Calculated properties

Li₄TcH₅ in I4/m by r2SCAN shifted to the HSE06 gap -> index of refraction at 589 nm for light polarized perpendicular to the c-axis 2.51, refractive index nc at 589 nm 2.45
Ca₃Ta₂O₈ in Cmce by r2SCAN shifted to the HSE06 gap -> refractive index along the a axis at 589 nm 1.86, refractive index along the b axis at 589 nm 1.83, refractive index nc at 589 nm 1.84
Zr₂TiPd₄Sb₄ in I4̄2m by r2SCAN shifted to the HSE06 gap -> index of refraction at 589 nm for light polarized perpendicular to the c-axis 5.03, refractive index nc at 589 nm 4.83
Cs₂OsO₃ in P6₃/mmc by r2SCAN+rVV10 shifted to the HSE06 gap -> index of refraction at 589 nm for light polarized perpendicular to the c-axis 1.83, refractive index nc at 589 nm 1.77
BiAuS₂ in R3̄m by r2SCAN+rVV10 shifted to the HSE06 gap -> index of refraction at 589 nm for light polarized perpendicular to the c-axis 3.25, refractive index nc at 589 nm 3.44
C₁₂H₂₄Cl₂CuN₄O₁₈Sr₂ in P1̄ by r2SCAN+rVV10 shifted to the HSE06 gap -> RI at 589 nm (vibration direction 46° from b) 1.54, refractive index at 589 nm in a direction 44° from the a axis 1.69, refractive index at 589 nm at 13° to the c axis 1.74
CsRbGd2S4 in P-6m2 by r2SCAN+rVV10 shifted to the HSE06 gap -> index of refraction at 589 nm for light polarized perpendicular to the c-axis 2.33, refractive index nc at 589 nm 2.23
LiMgMoCl₆ in P3̄1c by r2SCAN+U shifted to the HSE06 gap -> index of refraction at 589 nm for light polarized perpendicular to the c-axis 1.95, refractive index nc at 589 nm 1.92
CsAgGeF₆ in P312 by r2SCAN shifted to the HSE06 gap -> index of refraction at 589 nm for light polarized perpendicular to the c-axis 1.43, refractive index nc at 589 nm 1.42
LiEuBS₃ in Pnma by r2SCAN shifted to the HSE06 gap -> refractive index along the a axis at 589 nm 2.75, refractive index along the b axis at 589 nm 2.64, refractive index nc at 589 nm 2.90
SrTi₄N₆ in Cmcm by r2SCAN shifted to the HSE06 gap -> refractive index along the a axis at 589 nm 3.63, refractive index along the b axis at 589 nm 3.42, refractive index nc at 589 nm 3.82
dolomite-type SrSn(BO3)2 in R-3 by r2SCAN shifted to the HSE06 gap -> index of refraction at 589 nm for light polarized perpendicular to the c-axis 1.74, refractive index nc at 589 nm 1.67
KY₂CuBr₈ in P1̄ by r2SCAN+rVV10 shifted to the HSE06 gap -> refractive index at 589 nm in a direction 40° from the a axis 1.81, refractive index at 589 nm at 15° to the c axis 1.86, RI at 589 nm (vibration direction 15° from b) 1.89
CsCrF3 in I4/mcm by r2SCAN+U shifted to the HSE06 gap -> index of refraction at 589 nm for light polarized perpendicular to the c-axis 1.61, refractive index nc at 589 nm 1.56
Rb₃PmSb₂Te₆ in C2/m by r2SCAN+rVV10 shifted to the HSE06 gap -> RI (λ = 589 nm, ⊥ ab plane) 3.43, refractive index along the a axis at 589 nm 5.66, refractive index along the b axis at 589 nm 5.70
C₈H₁₃NO₆ in P2₁ by r2SCAN+rVV10 shifted to the HSE06 gap -> refractive index at 589 nm at 15° to the c axis 1.61, refractive index at 589 nm in a direction 21° from the a axis 1.65, refractive index along the b axis at 589 nm 1.68
Sr₃CaPa₂N₆ in C2/m by r2SCAN shifted to the HSE06 gap -> refractive index at 589 nm at 9° to the c axis 2.58, RI at 589 nm (almost normal to the bc plane) 2.69, refractive index along the b axis at 589 nm 2.75
Sn2GeSe3 in P3m1 by r2SCAN+rVV10 shifted to the HSE06 gap -> index of refraction at 589 nm for light polarized perpendicular to the c-axis 5.36, refractive index nc at 589 nm 5.70
Rb₃Dy₂HoO₆ in C2/m by r2SCAN shifted to the HSE06 gap -> RI (λ = 589 nm, ⊥ ab plane) 1.81, refractive index along the a axis at 589 nm 1.88, refractive index along the b axis at 589 nm 1.88
NdBr₂Cl in Cmcm by r2SCAN+rVV10 shifted to the HSE06 gap -> refractive index along the a axis at 589 nm 2.09, refractive index along the b axis at 589 nm 1.98, refractive index nc at 589 nm 2.09
Rb₃AmF₈ in I4/mmm by r2SCAN shifted to the HSE06 gap -> index of refraction at 589 nm for light polarized perpendicular to the c-axis 1.61, refractive index nc at 589 nm 1.64
C₁₀H₂₀N₂O₆ in P2₁/c by r2SCAN+rVV10 shifted to the HSE06 gap -> refractive index along the b axis at 589 nm 1.53, refractive index at 589 nm in a direction 29° from the a axis 1.53, refractive index at 589 nm at 41° to the c axis 1.61
LiLaCl₄ in I4₁/a by r2SCAN+rVV10 shifted to the HSE06 gap -> index of refraction at 589 nm for light polarized perpendicular to the c-axis 1.79, refractive index nc at 589 nm 1.81
ZnTiSb₂O₆ in P1 by r2SCAN shifted to the HSE06 gap -> refractive index at 589 nm in a direction 51° from the a axis 2.18, RI at 589 nm (vibration direction 21° from b) 2.29, refractive index at 589 nm at 44° to the c axis 2.35